| Crystal | Space group | Case | Theory | Remark | Result | expt. |
|---|---|---|---|---|---|---|
| α-quartz SiO2 | P3221 | pressurized to 16 GPa | DFT-PBE | - | electron band mass 0.46 m_0 | SiO2 (amorphous): electron mass = 0.5 m_e (film, tunnelling effective mass, thermally grown thin oxide, Fowler-Nordheim tunnelling) |
| BaSrHf2O6 | P4/mmm | -3% isotropic strain within the (001) plane | DFT-r2SCAN | - | a 4.010 angstrom; unit cell dimension c 8.397 angstrom; mass density 8.336 g/cm3; average nearest-neighbour interatomic distance 2.190 angstrom; minimum distance from O to its nearest neighbors 2.005 angstrom; longest O–neighbour distance in the first coordination sphere 2.130 angstrom | - |
| Ge2TeSe | R3m | -3% biaxial strain in the (0001) plane, other dimensions held | DFT-PBE | doubtful: the gap is so narrow that the bands may be crossed or inverted | calculated E_g^dir 0.461 eV | - |
| MnPtNi6 | P4/mmm | - | PET-OMat-S (machine-learned potential) | - | volume 11.7 Å3/atom | - |
| Sn3GeSi2N8 | Pm | +1.5% biaxial strain in the (100) plane | DFT-PBE | - | calculated energy gap 1.01 eV | - |
| Cu6Cr2O8BrCl | P4mm | - | DFT (LDA) | - | mass density 5.746 g/cm3; average nearest-neighbour interatomic distance 1.895 angstrom; a 6.614 angstrom; unit cell dimension c 4.813 angstrom; avg. NN distance at the Cu site (6 neighbors) 2.230 angstrom | - |
| In3AlN4 | Cm | -1.5% isotropic strain within the (001) plane | PET-OMAD-S (machine-learned potential) | - | ΔE vs. the undeformed cell 4.565 meV atom⁻¹; mean in-plane stress (negative in compression) -3.504 GPa | - |
| BC2N | P2221 | - | HSE06@PBE | - | calculated E_g^dir 3.392 eV | - |